Calculations on scacchite (MnCl2) with r2SCAN+U+rVV10 yield a ratio of bulk modulus to shear modulus of 1.87, a longitudinal sound velocity of 3.70 km s⁻¹, a transverse elastic wave velocity v_t of 2.07 km s⁻¹, a Debye sound velocity v_D of 2.30 km s⁻¹, a Debye temperature T_D of 241 K and a minimum lattice contribution to the thermal conductivity of 0.54 W/mK. When it is measured, the Debye temperature is 327 K (calorimetric, from heat capacity using layer-lattice formula).